Simulation summary

BaPtBi3 (No. 31); HSE06; density of states within about 0.2 eV of the Fermi energy: 0.409 states/eV per atom
MgHg2Zn2Te5 (I-4m2), (100) surface, 8.9 Å film; PBEsol+D3 (remark: doubtful: it includes the strain energy of another functional's geometry); surface energy: 0.42 J/m^2
BaSrBiSbO6 (No. 146), La atom occupying a Ba lattice site, 1 in every 4 substituted; PBEsol; energy of substitution: -0.24 eV
ordered W0.5Mo0.5STe (No. 11), P atom occupying a S lattice site (next to 3 W), 1 in every 8 substituted; optPBE-vdW; density of states within about 0.4 eV of the Fermi energy: 0.388 states/eV per atom
Sc4InN3 (No. 194), Ta atom occupying a Sc lattice site (3-fold site), 1 in every 24 substituted; MVS; density of states within about 0.4 eV of the Fermi energy: 0.237 states/eV per atom
ordered GeSe0.5Te0.5 (No. 26), nanosheet, 2 layers thick; HSE06 (remark: doubtful: the cells may differ in a second way, such as a distortion that only some of them made, so their differences needn't come from the stated change); calculated direct band gap: 0.935 eV
BaLaAuTe3 (No. 11); PBEsol; cell length a: 9.310 Å; unit-cell parameter b: 4.515 Å; lattice parameter c: 9.990 Å
ordered LaRuIrAs1.5P0.5 (No. 5); PBEsol (remark: doubtful: the cell and its end members may not have kept one structure); ΔH_mix relative to LaRuIrAs2 (I-4m2) and LaRuIrP2 (I-4m2): -2.231 meV/atom
Sc3CoIn2 (No. 123), neutral Sc vacancy (12-fold site), 24 atoms per supercell; HSE06; spin polarization P close to the Fermi level: 12.88 %; total magnetization of the cell: 4.428 μ_B; highest spin moment of any atom: 1.793 μ_B
(110)-oriented Hf2ZrN surface (No. 52), 9.4-Å-thick slab; r²SCAN; density of states within about 0.2 eV of the Fermi energy: 0.755 states/eV per atom
ordered GaTe0.25Se0.375S0.375 (No. 1); HSE06+D3(BJ); calculated largest gap near EF: 1.274 eV; calculated energy gap between occupied and unoccupied states: 1.274 eV
AgBC4N4 (P-43m), Co substituting for Ag, 1 in 4; N12; total magnetization of the cell: 1.999 μ_B; highest spin moment of any atom: 1.831 μ_B
TiCo4Au (No. 216), vanadium atom occupying a Ti lattice site, 1 in every 4 substituted; r²SCAN (remark: doubtful); cell length a: 6.723 Å; mean dopant–neighbour distance over the 16 closest atoms: 2.812 Å; volume change per atom: -0.220 %
ordered Sr4As0.5P2.5 (No. 82), Ca atom occupying a Sr lattice site (site 1 of 2), x_Ca = 6.25%; PBEsol; density of states within about 0.4 eV of the Fermi energy: 0.828 states/eV per atom
FrNa2Li2CuP2 (No. 12); r²SCAN; average volume per atom: 25.2 Å^3/atom
W3ReS4Se4 (No. 25), P atom occupying a Se lattice site (site 2 of 2), 1 in every 8 substituted; BEEF-vdW; density of states within about 0.4 eV of the Fermi energy: 0.340 states/eV per atom; total magnetization of the cell: 0.002 μ_B; highest spin moment of any atom: 0.001 μ_B
orthorhombic LaGaO3 (No. 62), Pr atom occupying a La lattice site, 1 in every 8 substituted; r²SCAN; total magnetization of the cell: 2 μ_B; highest spin moment of any atom: 1.844 μ_B
ZrCu4Al8 (No. 12), Cd atom occupying an Al lattice site (12-fold site), 1 in every 16 substituted; HSEsol; density of states within about 0.4 eV of the Fermi energy: 0.264 states/eV per atom
SrTa4O11 (No. 182), Fe atom occupying a Ta lattice site (site 2 of 2), 1 in every 8 substituted; HSE06; lattice parameter c: 12.21 Å; mean dopant–neighbour distance over the 6 closest atoms: 1.908 Å; volume change per atom: -2.113 %
Ti3Mo13 (No. 38); r²SCAN; cell length a: 6.296 Å; unit-cell parameter b: 8.893 Å; lattice parameter c: 8.918 Å
CsGeBiBr6 (P312), (11-20) surface, 14.5 Å film; WC; IP: 6.39 eV
Ta4Pt4SiGe3 (Cm); r²SCAN; bulk modulus B0: 200 GPa
scheelite-type LuVO4, Ir atom occupying a vanadium lattice site, 1 in every 4 substituted; BEEF-vdW; calculated energy gap between occupied and unoccupied states: 0.262 eV
Co2Pd (P-62m), (10-10) surface, 7.8 Å film; PBEsol; net magnetic moment μ: 1.34 μB per atom
Zr6VGa2, (10-10)-oriented film, ~13 Å thick, indexed on the ordered crystal's axes; HSE06; density of states within about 0.2 eV of the Fermi energy: 0.746 states/eV per atom
Ti2S3Te (Pm); optB88-vdW; density of states within about 0.4 eV of the Fermi energy: 0.397 states/eV per atom
Ge2SbAsF10 (No. 1); vdW-DF3-opt2; formation energy from the elements: -2.24 eV per atom
AgCuHgSnS4 (I-4), Bi substituting for Sn, 1 in 4; PET-MAD-S 1.6 (machine-learned potential); energy of substitution: 1.20 eV
(100)-oriented Fr2SnI4 surface (No. 139), 12.3-Å-thick slab; PBEsol; IP: 4.63 eV
Mg5Zn (No. 123); HSE06; density of states within about 0.4 eV of the Fermi energy: 0.347 states/eV per atom
Mo2SSeTe2, neutral Te vacancy (site 2 of 2) in a sheet, 36-atom cell, from the pure elements; r²SCAN; defect formation energy: 2.27 eV
V2Mn3CoSi2 (No. 160); optB88-vdW; density of states within about 0.4 eV of the Fermi energy: 0.509 states/eV per atom